Calculated properties

rocksalt ScS (space group Fm$\bar{3}$m) was studied in PBEsol, where its crystal density equals 3.75 g/cm3, its energy relative to competing phases equals 19 meV atom⁻¹ and its total DOS at the Fermi energy equals 0.50 per eV per atom. Measurements on it find a density of 3.66 g/cm³ (x-ray).